Computed values

4H-SiC, Si-site Sr, 4H polytype, quasi-cubic (k) Si site, charge -2
functional: PBEsol
remark: from a small supercell, whose images affect the defect strongly
isotropic on-site force constant of Sr: 16.9 eV/Å²

MgO in Fm-3m, Sr on Mg's site, neutral
functional: r²SCAN
isotropic on-site force constant of Sr: 20.5 eV/Å²